α-PbO2-type TiO2 with 1 Ga for Ti and 1 V for Ti in 8 formula units (lowest arrangement found, stress-free, space group P1) was studied in r2SCAN+rVV10 (remark: not checked against measurements; the α-PbO2-type cell's phonons weren't tested), where its shortest crystallographic axis length equals 4.512 Å, its length of the intermediate cell axis equals 4.861 Å, its lattice constant along the longest crystallographic axis equals 5.499 Å, its Vf.u. equals 30.15 Å^3 and its largest displacement magnitude u_max from ideal positions equals 0.11 Å.

Within r2SCAN+rVV10, anatase TiO2 with 2 La for Ti and 1 W for Ti in 8 formula units (lowest arrangement found, stress-free, space group P1) (remark: not checked against measurements; the anatase cell is probably only metastable; the anatase cell is partly reconstructed) is found to have a shortest crystallographic axis length of 3.796 Å, a length of the intermediate cell axis of 3.929 Å, a lattice constant along the longest crystallographic axis of 10.830 Å, a Vf.u. of 39.65 Å^3 and a largest displacement magnitude u_max from ideal positions of 1.34 Å.

TiO₂ (anatase, 8 f.u.) with Ti partially replaced by 1 Be and 2 Sb (lowest arrangement found, stress-free, space group P1) was studied in r2SCAN+rVV10 (remark: not checked against measurements), where its shortest crystallographic axis length equals 3.811 Å, its length of the intermediate cell axis equals 3.813 Å, its lattice constant along the longest crystallographic axis equals 9.649 Å, its Vf.u. equals 35.04 Å^3 and its largest displacement magnitude u_max from ideal positions equals 0.88 Å.

brookite-type TiO₂ with 2 Nd on the Ti sublattice and 1 vacancy on the O sublattice per 8 formula units (lowest arrangement found, stress-free, space group P-1) was studied in r2SCAN+rVV10 (remark: not checked against measurements; the brookite cell is probably only metastable; the brookite cell is partly reconstructed; the brookite cell's phonons weren't tested), where its shortest crystallographic axis length equals 5.684 Å, its length of the intermediate cell axis equals 5.745 Å, its lattice constant along the longest crystallographic axis equals 9.912 Å, its Vf.u. equals 39.96 Å^3 and its largest displacement magnitude u_max from ideal positions equals 1.27 Å.

Within r2SCAN+rVV10, defect-pyrochlore CaZrO3 (stress-free, space group Fd-3m) (remark: not checked against measurements; the defect-pyrochlore cell is probably only metastable; the defect-pyrochlore cell's phonons weren't tested) is found to have a shortest crystallographic axis length of 10.459 Å, a length of the intermediate cell axis of 10.459 Å, a lattice constant along the longest crystallographic axis of 10.459 Å, a Vf.u. of 71.51 Å^3 and a largest displacement magnitude u_max from ideal positions of 0.31 Å.

Within r2SCAN+rVV10, brookite TiO2 with 3 Sn for Ti in 8 formula units (one quasi-random cell, stress-free, space group P1) (remark: not checked against measurements; the brookite cell's phonons weren't tested) is found to have a shortest crystallographic axis length of 5.269 Å, a length of the intermediate cell axis of 5.544 Å, a lattice constant along the longest crystallographic axis of 9.348 Å, a Vf.u. of 34.13 Å^3 and a largest displacement magnitude u_max from ideal positions of 0.14 Å.

Within r2SCAN+rVV10, brookite-type TiO₂ with 2 Dy on the Ti sublattice and 1 vacancy on the O sublattice per 8 formula units (lowest arrangement found, stress-free, space group P-1) (remark: not checked against measurements; the brookite cell is probably only metastable; the brookite cell is partly reconstructed; the brookite cell's phonons weren't tested) is found to have a shortest crystallographic axis length of 5.618 Å, a length of the intermediate cell axis of 5.623 Å, a lattice constant along the longest crystallographic axis of 9.840 Å, a Vf.u. of 38.36 Å^3 and a largest displacement magnitude u_max from ideal positions of 1.25 Å.

Within r2SCAN+rVV10, α-PbO2-type TiO2 with 2 Sr for Ti and 2 O vacancies in 8 formula units (lowest arrangement found, stress-free, space group P1) (remark: not checked against measurements; the α-PbO2-type cell is probably only metastable; the α-PbO2-type cell is partly reconstructed; the α-PbO2-type cell's phonons weren't tested) is found to have a shortest crystallographic axis length of 4.677 Å, a length of the intermediate cell axis of 5.171 Å, a lattice constant along the longest crystallographic axis of 5.859 Å, a Vf.u. of 35.23 Å^3 and a largest displacement magnitude u_max from ideal positions of 1.05 Å.

an α-PbO₂-type TiO₂ supercell (8 formula units) containing 2 La_Ti and 2 Cl_O substitutional defects (lowest arrangement found, stress-free, space group P21) was studied in r2SCAN+rVV10 (remark: not checked against measurements; the α-PbO2-type cell is partly reconstructed; the α-PbO2-type cell's phonons weren't tested), where its shortest crystallographic axis length equals 5.150 Å, its length of the intermediate cell axis equals 5.439 Å, its lattice constant along the longest crystallographic axis equals 5.654 Å, its Vf.u. equals 38.86 Å^3 and its largest displacement magnitude u_max from ideal positions equals 1.17 Å.

Within r2SCAN+rVV10, BaZrO₃ crystallized as a defect pyrochlore (stress-free, space group Fd-3m) (remark: not checked against measurements; the defect-pyrochlore cell's phonons weren't tested) is found to have a shortest crystallographic axis length of 10.900 Å, a length of the intermediate cell axis of 10.900 Å, a lattice constant along the longest crystallographic axis of 10.900 Å, a Vf.u. of 80.94 Å^3 and a largest displacement magnitude u_max from ideal positions of 0.15 Å.

the α-PbO₂ phase of TiO₂ with 4 fluorine in place of oxygen and 1 titanium vacancy per 16 formula units (lowest arrangement found, stress-free, space group C2) was studied in r2SCAN+rVV10 (remark: not checked against measurements; the α-PbO2-type cell's phonons weren't tested), where its shortest crystallographic axis length equals 4.536 Å, its length of the intermediate cell axis equals 4.890 Å, its lattice constant along the longest crystallographic axis equals 5.509 Å, its Vf.u. equals 30.55 Å^3 and its largest displacement magnitude u_max from ideal positions equals 0.14 Å.

Within r2SCAN+rVV10, ilmenite RbTaO₃ (stress-free, space group R-3) (remark: not checked against measurements; the ilmenite-type cell's phonons weren't tested) is found to have a shortest crystallographic axis length of 5.468 Å, a length of the intermediate cell axis of 5.468 Å, a lattice constant along the longest crystallographic axis of 18.629 Å, a Vf.u. of 80.40 Å^3 and a largest displacement magnitude u_max from ideal positions of 0.37 Å.

the α-PbO₂ phase of TiO₂ with 2 gadolinium in place of titanium and 1 oxygen vacancy per 8 formula units (lowest arrangement found, stress-free, space group P1) was studied in r2SCAN+rVV10 (remark: not checked against measurements; the α-PbO2-type cell is probably only metastable; the α-PbO2-type cell is partly reconstructed; the α-PbO2-type cell's phonons weren't tested), where its shortest crystallographic axis length equals 4.724 Å, its length of the intermediate cell axis equals 5.133 Å, its lattice constant along the longest crystallographic axis equals 5.466 Å, its Vf.u. equals 33.01 Å^3 and its largest displacement magnitude u_max from ideal positions equals 0.99 Å.

Within r2SCAN+rVV10, anatase TiO2 with 1 Sr for Ti and 1 O vacancy in 16 formula units (lowest arrangement found, stress-free, space group Pm) (remark: not checked against measurements) is found to have a shortest crystallographic axis length of 3.757 Å, a length of the intermediate cell axis of 3.784 Å, a lattice constant along the longest crystallographic axis of 10.022 Å, a Vf.u. of 35.63 Å^3 and a largest displacement magnitude u_max from ideal positions of 0.78 Å.

an anatase cell of 16 TiO₂ units with lanthanum replacing 1 of the titanium atoms and 1 H in the interstices (lowest arrangement found, stress-free, space group Pm) was studied in r2SCAN+rVV10 (remark: not checked against measurements), where its shortest crystallographic axis length equals 3.777 Å, its length of the intermediate cell axis equals 3.787 Å, its lattice constant along the longest crystallographic axis equals 10.007 Å, its Vf.u. equals 35.79 Å^3 and its largest displacement magnitude u_max from ideal positions equals 0.76 Å.

Within r2SCAN+rVV10, anatase TiO2 with 2 Al for Ti and 2 Ta for Ti in 8 formula units (lowest arrangement found, stress-free, space group C222) (remark: not checked against measurements) is found to have a shortest crystallographic axis length of 3.763 Å, a length of the intermediate cell axis of 3.763 Å, a lattice constant along the longest crystallographic axis of 9.588 Å, a Vf.u. of 33.94 Å^3 and a largest displacement magnitude u_max from ideal positions of 0.07 Å.